Calculated properties

PET-OMat-S (machine-learned potential) predicts that Ni₂Ge (space group P6₃/mmc) (biaxially strained by -1% in the (11-20) plane) (remark: without LO-TO splitting) has a highest phonon wavenumber at q = 0 (without LO–TO splitting) of 295 cm⁻¹.

HSE gives TiNbMoCo (space group F-43m) (remark: without LO-TO splitting) a highest phonon wavenumber at q = 0 (without LO–TO splitting) of 252 cm⁻¹.

GGA-PBEsol predicts that CuBiTiS₄ (space group Imma) (in the unit cell of CuBiHfS₄) (remark: without LO-TO splitting) has a highest phonon wavenumber at q = 0 (without LO–TO splitting) of 316 cm⁻¹.

HSE predicts that ZnCrF₆ (space group R-3) (+2.4% [0001] uniaxial strain) (remark: without LO-TO splitting) has a highest phonon wavenumber at q = 0 (without LO–TO splitting) of 664 cm⁻¹.